Computed values

Ru/o-Hf₀.₅Zr₀.₅O₂/Ru stack in short circuit ((111)-oriented Pca2_1 film, (0001)-oriented metal), 6 cation planes thick, ordered alloy, hcp Ru strained to fit the film, abrupt single-domain model, polarization counted from cubic fluorite, with Nb in place of all the outermost cations and 1/2 O added for each outermost cation at its top interface, polarized toward the top interface, at the interface that the polarization points away from by r²SCAN+rVV10 (remark: not checked against measurements; the film became distorted at an interface) => areal number density of film O to electrode Ru contacts 11.0 per nm², minimum distance between O in the film and Ru in the electrode 1.98 Å, average length of interfacial contacts between O atoms of the film and Ru atoms of the electrode 2.17 Å, areal number density of film Zr to electrode Ru contacts 17.7 per nm², minimum distance between Zr in the film and Ru in the electrode 2.95 Å, average length of interfacial contacts between Zr atoms of the film and Ru atoms of the electrode 3.44 Å